Al4N3P [P-43m] / PET-OMAD-S (machine-learned potential) / Vickers hardness predicted by an empirical model: 10.90 GPa / v_L (polycrystal): 9.247 km/s / transverse wave speed c_T in a polycrystalline solid: 4.932 km/s / θ_D^el: 704.0 K